Simulation summary

Compound & Space group & System & Functional & Result & measured \\
\hline
Cs$_2$AuCl & Cmcm, no. 63 & - & HSE06 hybrid DFT & lattice parameter a 5.030 Å; unit cell dimension b 27.52 Å; lattice parameter c 5.043 Å; density ρ 4.740 g/cc; nearest-neighbor distance averaged over all atoms 3.366 Å; smallest first-neighbour distance of cesium 3.448 Å & - \\
alpha-oxygen (O) & - & - & rVV10 & lattice parameter a 5.794 Å; density ρ 1.537 g/cc; lattice parameter β (conventional cell) 122.9 deg & density = 1.53 g/cm³ (α, crystallographic) \\
SbAsTe$_3$ & C2/m, no. 12 & - & r2SCAN+D3(BJ) & lattice parameter a 14.71 Å; unit cell dimension b 4.149 Å; lattice parameter c 10.33 Å; density ρ 6.146 g/cc; nearest-neighbor distance averaged over all atoms 2.806 Å; lattice parameter β (conventional cell) 96.73 deg & - \\
ordered CdSe$_{0.6}$Te$_{0.4}$ & Imm2, no. 44 & +0.8% isotropic strain within the (010) plane & HSE06 hybrid DFT & lattice parameter a 4.500 Å; unit cell dimension b 22.16 Å; lattice parameter c 6.353 Å; density ρ 5.526 g/cc; nearest-neighbor distance averaged over all atoms 2.703 Å; smallest first-neighbour distance of cadmium 2.670 Å & - \\